First-principles data

We ran r2SCAN+rVV10 on Ba$_3$Nb$_2$O$_7$ (space group Cmmm, no. 65) and found that its computed band gap is 0.00 eV.
When Sr5La6Ta4O24 (space group C2/c) is calculated with HSE, the computed band gap is 5.09 eV.
We ran HSE on Cs11RbO3 (space group Pmn21) and found that its computed band gap is 0.00 eV.
We ran HSE on SnGe$_2$O$_4$ (space group P4$_2$/mbc, no. 135) and found that its computed band gap is 2.63 eV.
When Cs$_3$Rb$_2$NpF$_9$ (space group P$\bar{3}$m1, no. 164) is calculated with HSE, the computed band gap is 4.20 eV.
We ran r²SCAN on La$_8$Co$_3$Rh$_2$ (space group C2/m, no. 12) and found that its computed band gap is 0.00 eV.
We ran r2SCAN+U on Li$_5$Cr$_2$O$_8$ (space group P$\bar{1}$, no. 2) and found that its computed band gap is 0.00 eV.
We ran GW (G0W0@r2SCAN) on SrGe$_4$O$_9$ (space group P321, no. 150) and found that its computed band gap is 6.19 eV.
We ran r²SCAN on YMgAu2Al2 (space group P-3m1) and found that its computed band gap is 0.00 eV.
When Na$_2$Li$_2$PdO$_4$ (space group C2/m, no. 12) is calculated with HSE, the computed band gap is 2.61 eV.
When Cs$_2$MgPd$_3$F$_{12}$ (space group R$\bar{3}$m, no. 166) is calculated with HSE, the computed band gap is 0.00 eV.
When PbLa$_4$Se$_3$ (space group I4/mmm, no. 139) is calculated with HSE, the computed band gap is 0.00 eV.